Simulation summary

DFT-LDA run on GaAl2BAs4 (P3m1) (remark: doubtful: the gap is so narrow that the bands may be crossed or inverted) finished: calculated E_g^dir = 0.126 eV
HSE06 hybrid DFT run on CsRbLi2I4 (Imm2) finished: calculated E_g^dir = 4.593 eV
HSE06 hybrid DFT run on Li4NF (R-3m) finished: calculated E_g^dir = 1.938 eV
PBE0 run on MgCdO2 (R-3m) finished: calculated E_g^dir = 4.079 eV